DFT results

| formula | theory | Eckart κ(T) for the highest transition state at T = 100 °C | Eckart κ(T) for the highest transition state at T = 200 °C | Eckart κ(T) for the highest transition state at T = 300 °C | Eckart κ(T) for the highest transition state at T = 400 °C |
|---|---|---|---|---|---|
| MoO(OH)$_2$Cl$_2$ + H$_2$O → MoO(OH)$_3$Cl + HCl (gas-phase protonolysis) | ωB97M-V//ωB97X-D3(BJ) | 1 | 1 | 1 | 1 |
| Ti(OH)$_2$Cl$_2$ + H$_2$O → Ti(OH)$_3$Cl + HCl (gas-phase protonolysis) | ωB97M-V//ωB97X-D3(BJ) | 1.4 | 1.2 | 1.2 | 1.1 |
| Ga(CH3)3 + (CH3)2NNH2 → Ga(CH3N(CH3)NH)(CH3)2 + CH4 (protonolysis, gas phase) | ωB97M-V//ωB97X-D3(BJ) | 6.4 | 2.9 | 2 | 1.6 |
| gas-phase abstraction Sc(MeCp)3 + OH → Sc(cyclo[C(CH2)CHCHCHCH])(MeCp)2 + H2O | ωB97M-V//ωB97X-D3(BJ) | 1 | 1 | 1 | 1 |